1. hydroxylated α-phase Al$_2$O$_3$(0001) at 15.3 bridging OH per nm², reaction O-H* + B(OiPr)3 → O-B(OiPr)2* + iPrOH (first ligand exchange), 1.37 nm² supercell: HSE06-D3(BJ)//r2SCAN+rVV10 calculated E$_{gap}$ (thin slab, incl. surface states, before reaction) 5.65 eV, ε$_{HOMO}$ of the starting slab relative to the vacuum level -6.32 eV, lowest unoccupied energy level of the starting slab with respect to vacuum -0.67 eV, calculated thin-slab band gap including surface states after the reaction and removal of any gaseous product 5.43 eV, ε$_{HOMO}$ of the product slab relative to the vacuum level after removal of any volatile product -6.06 eV, lowest unoccupied orbital energy of the slab on the vacuum scale after the step, once any gaseous product has left -0.63 eV
2. bare hexagonal La$_2$O$_3$(0001), ordered monolayer of the alcohol C8H18O (R-OH → RO* + H*, R = octyl, H* on a surface anion), molecular coverage 4.99 nm⁻², 2 per periodic cell: BEEF-vdW on rev-vdW-DF2 geometries (remark: this kind of calculation missed its lab check; such changes were mostly too negative; includes a rearrangement of the surface) coating-induced work function change Δφ from the vacuum level shift under flat-band conditions -0.87 eV
3. Al(CH$_3$)$_3$ coadsorbed with a pre-existing Cp adlayer (3.0 per nm²) on Al/Sc-terminated Al$_3$Sc(111), surface cell area 2.03 nm²: rev-vdW-DF2 (remark: this method missed its lab check on clean surfaces; the surface itself rearranges; may include a further rebuilding of the surface; the clean surface's cell may differ in width; it binds differently on the clean surface) adsorption energy difference from the bare surface (positive if weaker) 0.52 eV
4. O-deficient, Li-doped monoclinic Hf$_{0.5}$Zr$_{0.5}$O$_2$ (P21/c), 6.25% of cation sites holding Li and 4.69% of O sites empty for charge neutrality, fully relaxed Hf$_{15}$Zr$_{15}$Li$_2$O$_{61}$ supercell, one special quasi-random structure: DFT-r2SCAN (remark: not checked against measurements) pseudocubic short-axis length 5.142 Å, intermediate axis length of the pseudocubic unit cell 5.169 Å, pseudocubic long-axis length 5.313 Å
5. initially bare 4H-SiC(11-20), after adsorbing 0.9 S per nm², reaction S(g) → S(surface), 1.07 nm² cell: rev-vdW-DF2//r2SCAN+rVV10 (remark: r2SCAN+rVV10 missed its lab check on metals) mean reaction energy between zero coverage and this coverage -4.65 eV
6. WO$_3$ (tungsten trioxide) (No. 14), substitutional Rh impurity at the W site (Rh$_{W}$): r2SCAN with HSE06 band edges (remark: such peaks were too low in GaN) free-to-bound emission peak (radiative electron capture, initial q = 0) 1.13 eV
7. cubic yttrium oxide, Hf–O defect pair (Hf$_{Y}$–O$_{i}$), charge 0, spin 1/2, on the Y site with 6 O at a mean 2.28 Å, about C1 symmetry, nucleus: Y with 7 O at 2.23 to 2.52 Å, 2.52 Å from the atom with the most spin: PBEsol on HSE06 geometries (remark: this charge is never the stable one) site spin magnetisation (Voronoi-cell integration) 0.006 electrons
8. excess Mo atom in non-crystalline TeO$_2$, total cell charge 0, mean over cells of the lowest-energy site: r2SCAN+rVV10 on r2SCAN geometries (remark: not checked against measurements; a learned potential made the glass) E$_{sol}$ vs. bulk Mo -2.03 eV, incorporation energy relative to an isolated Mo atom -8.01 eV
9. amorphous Ga-Zn oxide (Ga:Zn = 2:1), O atom (bonded to 2 Ga and 2 Zn; 3.40 Å from the defect) at an O vacancy with one H 2.3 Å away (charge -1; as H on metal; the missing O was bonded to 2 Ga and 1 Zn; the metals nearest to the vacant site are Zn at 1.2 Å, Ga at 1.7 Å, Ga at 2.5 Å, Ga at 3.0 Å and Ga at 3.1 Å): DFT-r2SCAN (remark: such values missed their lab check; a learned potential made the glass; metals trap two of the electrons) ¹⁷O quadrupolar coupling constant C_Q -2.93 MHz, η$_Q$ 0.25
10. SiHMe3 adsorbed on aminated monoclinic HfO2(001), with 3.8 bridging NH2 and 3.8 bridging OH per nm², molecularly adsorbed at 0.95 per nm²: RPBE-D3//r2SCAN+rVV10 (remark: not checked against measurements; the surface is metastable, as it has a lower form) adsorption energy, defined as E(adsorbate/surface) − E(surface) − E(free adsorbate) -0.57 eV
11. amorphous In-Ga-Zn oxide (In:Ga:Zn = 1:1:4), O atom (bonded to 1 In, 1 Ga and 2 Zn; 2.47 Å from the defect) at an O vacancy holding one H (charge +1; as H on metal; the missing O was bonded to 2 Ga and 2 Zn; nearest metals Ga at 1.8 Å, Ga at 1.9 Å, Zn at 2.5 Å, Zn at 2.7 Å and Zn at 3.3 Å): HSE06 on r2SCAN geometries (remark: such values missed their lab check; a learned potential made the glass; includes a lasting rearrangement of the glass) ¹⁷O quadrupolar coupling constant C_Q -2.78 MHz
12. slab of GaN with SiO$_2$-covered polar faces, O atom (bonded to 3 Si at 1.76 to 1.79 Å; 2.4 Å from the defect's centre; 1.3 Å into the amorphous SiO2 from the interface at the N face (000-1) of GaN) at an O vacancy (charge +2; 2.7 Å into the amorphous SiO2 from the interface at the N face (000-1) of GaN) in a stack: DFT-HSE06 (remark: one small model of the interface) net charge on O from ground-state IAO population analysis -0.81 e
13. α-quartz germanium dioxide (No. 152), Hf–vacancy defect pair (Hf$_{Ge}$–Vac$_{O}$), charge +1, spin 1/2, about C1 symmetry, nucleus: O with 2 Ge at 1.74 to 1.75 Å, 3.36 Å from the atom with the most spin: PBEsol on HSE06 geometries (remark: this charge is never the stable one) ¹⁷O hyperfine coupling (A$_{xx}$ + A$_{yy}$ + A$_{zz}$)/3 -7.43 MHz, axial component of the ¹⁷O hyperfine tensor, (A∥ − A$_{iso}$)/2 -0.72 MHz, quadrupolar coupling constant χ of oxygen-17 -7.24 MHz, site spin magnetisation (Voronoi-cell integration) 0.012 electrons
14. bare Ta(110) surface, C atom (in CH3Al; bonded to 3 H and Al) of the adsorbed product of the step AlMe2* → AlMe* + Me* (earlier: AlMe3 monomer dissociates at its bond to Me), surface concentration Γ = 0.81 nm⁻²: r2SCAN on r2SCAN+rVV10 geometries (remark: the product may have lower forms; a charge-transfer final state, so the main line may lie higher) Q$_{Bader}$ of C (final state, incl. core-hole charge) -1.38 e, Bader electrons gained by the adsorbate upon core-hole creation (overestimates the charge transfer) 0.92
15. (101) surface of α-cristobalite SiO$_2$ with a single-silanol density of 4.9 nm⁻², B atom (in a molecule with no bond to the surface; bonded to 3 O) of intact adsorbed B(OEt)3, surface concentration Γ = 0.61 nm⁻²: PBEsol ΔSCF on r2SCAN+rVV10 geometries (remark: its lab check passed, but had no case like this) binding energy E$_b$ of the boron 1s level with respect to the vacuum level of the surface without adsorbates (calibrated to one measured line) 198.54 eV
16. hydrogen loss from adsorbed SiHCl$_3$ (SiHCl$_3$* → SiCl$_3$* + H*) on the Si-terminated C54-TiSi$_2$(111) slab carrying 1.7 preadsorbed C$_6$H$_6$/nm², surface cell area 1.82 nm²: harmonic transition-state theory on optB88-vdW//rev-vdW-DF2 (remark: the same calculation in rev-vdW-DF2 missed its lab check on clean surfaces' barriers; an adsorbed state may be short-lived; no saddle, as the path falls straight to the products; may be too fast, as any rise to the separated fragments isn't counted) log₁₀ of the forward rate constant k$_f$ (s⁻¹) at 200 °C 11.9, log₁₀ of the forward rate constant k$_f$ (s⁻¹) at 300 °C 11.9, log₁₀ of the forward rate constant k$_f$ (s⁻¹) at 400 °C 12.0
17. gas-phase dissociation NbMe5 → NbMe4 + CH3: CCSD(T)//ωB97X-D3(BJ) (remark: not checked against measurements) bond dissociation energy (BDE) at 0 K 2.00 eV
18. amorphous 2:1:3 indium-gallium-zinc oxide, O atom (bonded to 1 In, 1 Ga and 1 Zn; 3.25 Å from the defect) at interstitial H (charge -1; as H on metal; nearest metals Zn at 1.6 Å, In at 1.9 Å, Zn at 2.4 Å, Zn at 2.5 Å and Ga at 2.9 Å): DFT-r2SCAN (remark: such values missed their lab check; a learned potential made the glass; usually not the lowest form at this charge) ¹⁷O quadrupolar coupling constant C_Q 5.23 MHz, η$_Q$ 0.18
19. Si(111), with one OH on each top Si atom, ordered monolayer of the aminosilane C12H29NSi (O-H* + R-SiMe2(NMe2) → O-SiMe2R* + HNMe2, R = octyl): rev-vdW-DF2 (remark: this kind of calculation missed its lab check; at one density or more, includes a rearrangement of the surface) energetically most favorable coverage on a per-molecule basis (out of 2.23, 2.61 and 3.13) 2.61 molecules/nm²
20. diffusion of the Si self-interstitial along the (211) twin boundary in C11b WSi2: DFT-PBEsol (remark: not checked against measurements) migration barrier in the easiest direction minus the bulk's, plus the segregation energy -3.38 eV
21. Ge dangling bond with three Ge back-bonds in the near-interface region of Ge(001) covered by HfO$_2$, 0.6 Å into the Ge from interface 1, the upper (001) face of Ge against HfO2, total charge 0, reaction: Ge-H → H in one of that atom's back bonds: RPBE + transition-state theory with a kT/h prefactor (remark: one path at one site in one model; the bonds that change differ from those named; the reactants have a lower arrangement; not checked against measurements) log10 k$_f$ (k$_f$ in s⁻¹, ZPE-corrected) at 125 °C 11.0, log10 k$_f$ (k$_f$ in s⁻¹, ZPE-corrected) at 400 °C 12.0
22. amorphous phase of Ru$_{36}$W$_{24}$N$_{40}$, melt-and-quench method: r2SCAN on PBEsol geometries (remark: a learned potential made the glass) Ru share of the Fermi-level PDOS (approx.) 66 %, W share of the Fermi-level PDOS (approx.) 26 %, N share of the Fermi-level PDOS (approx.) 8 %
23. a free-standing (110) film of 4 cation layers cut from rutile (P42/mnm) SnO2, 2×1 cell, with 2 NH3 taken up on each face per 43 Å² cell: r2SCAN+rVV10 (remark: not checked against measurements) surface excess stress parallel to the cell edge of length 6.40 Å (positive values indicate tension) 0.30 N/m, transverse surface stress (90° to the 6.40 Å cell axis, tensile > 0) -0.46 N/m, surface shear stress magnitude along the 6.40 Å cell vector 0.11 N/m
24. GaSb (F-43m) with Be on 3.12% of the Ga sites (5.5×10²⁰ cm⁻³), periodic array of neutral dopants, at the undoped r2SCAN+rVV10 lattice, no spin-orbit coupling: LAK on r2SCAN geometries (remark: not checked against measurements) energy of the VBM above the Fermi level for the undoped host at the same hole concentration, assuming rigid bands 0.255 eV, rigid-band density of states at the Fermi level of the undoped host at the same hole concentration 3.4e+21 per eV per cm³
25. 4L GaS (stacking sequence AbbA CaaC AccA CbbC, from the bottom), stacking listed bottom to top, anions in uppercase: optB86b-vdW (remark: not checked against measurements) vdW gap d$_{vdW}$ between layers 1 and 2 from the bottom (atomic plane to atomic plane) 3.134 Å, vdW gap d$_{vdW}$ between layers 2 and 3 from the bottom (atomic plane to atomic plane) 3.150 Å, vdW gap d$_{vdW}$ between layers 3 and 4 from the bottom (atomic plane to atomic plane) 3.134 Å
26. wurtzite GaN (P63mc), P on N's site next to interstitial F, net spin 0 μB at charge +1 and 1 μB at charge 0: DFT-HSE06 (remark: one charge is never the lowest (negative U); such energies were too low in their lab check) optical ionization energy (vertical) for electron detrapping from charge 0 3.05 eV, E$_{em}$ for hole capture at q = 0 (vertical, if radiative) 0.17 eV
27. beta-gallium oxide, Al–Li defect pair (Al$_{Ga}$–Li$_{Ga}$), charge 0, spin 1, on the Ga site with 4 O at a mean 1.84 Å and the Ga site with 6 O at a mean 2.00 Å, about C1 symmetry, nucleus: Ga with 4 O at 1.81 to 1.90 Å, 4.69 Å from the atom with the most spin: DFT-HSE06 ⁶⁹Ga quadrupolar coupling constant C$_Q$ -23.6 MHz, quadrupolar asymmetry parameter η$_Q$ 0.86, site spin magnetisation (Voronoi-cell integration) -0.007 electrons, s-orbital spin population in the atom's PAW sphere -0.005 electrons, N$_p$↑ − N$_p$↓ in the atom's PAW sphere -0.010 electrons, d-orbital spin population in the atom's PAW sphere 0.005 electrons
28. wurtzite aluminum nitride (No. 186), Si–vacancy defect pair (Si$_{Al}$–Vac$_{N}$), charge +1, spin 1/2, about Cs symmetry, nucleus: N with 1 Si at 1.79 Å and 3 Al at 1.92 to 1.95 Å, 1.79 Å from the atom with the most spin, mean of 2 alike: DFT-HSE06 a$_{iso}$(¹⁴N) 13.9 MHz, ¹⁴N anisotropic hyperfine constant b (A∥ = a + 2b) 2.11 MHz, e²Qq/h (¹⁴N) 1.03 MHz, quadrupolar asymmetry parameter η$_Q$ 0.11, site spin magnetisation (Voronoi-cell integration) 0.041 electrons, s-orbital spin population in the atom's PAW sphere 0.004 electrons
29. formation of Ti$_5$Si$_3$(s) + 10 SiCl$_2$(g) + 13 H$_2$(g) + 13 CH$_4$(g) from 5 TiCl$_4$(g) + 13 SiH$_3$CH$_3$(g): CCSD(T) with measured sublimation enthalpies and rev-vdW-DF2's formation energy of the solid reaction enthalpy at 298 K 11.27 eV
30. hexagonal boron nitride, N vacancy defect (Vac$_{N}$), μ$_{tot}$(q = 0) = 1 μB, μ$_{tot}$(q = -1) = 0 μB: r2SCAN + one-dimensional multiphonon theory with HSE06 coupling (remark: such values missed their lab check badly, and real capture can be far faster) direct NMP electron capture cross section, 300 K, charge state 0 5.3e-16 cm²
31. bare Ge(100) slab with p(2×2) dimer buckling, O atom (bonded to C) of intact adsorbed CO, surface concentration Γ = 0.78 nm⁻²: r2SCAN ΔSCF on r2SCAN+rVV10 geometries (remark: not checked against measurements; less sure, as electrons probably drifted into a level that the hole pulls down) O 1s core-electron binding energy shift (ΔCEBE) relative to O bound to C in an isolated CO molecule -4.35 eV, final-state relaxation contribution to the O 1s chemical shift from oxygen bonded to carbon in the free CO molecule -5.09 eV
32. alpha-AlF$_3$(11$\bar{2}$0), ligand transfer F* + AlCl(CH3)2 → CH3* + AlFCl(CH3), which hands CH3 to a top Al atom (originally bonded to 5 F), 1.39 nm² surface cell: rev-vdW-DF2//r2SCAN+rVV10 (remark: r2SCAN+rVV10 missed its lab check on barriers; a higher saddle may lie on the way; a lower path may exist; a more strongly bound state lies off this path) overall barrier height with desorption, max(E$_j$ − E$_i$) for state j after state i 2.02 eV